At the BLYP level, CdHgZnTe3 in Cm (Cm-type order, 57% pairs of dissimilar atoms) (remark: doubtful: the gap is so narrow that the bands may be crossed or inverted) shows a calculated band-gap energy of 0.05 eV.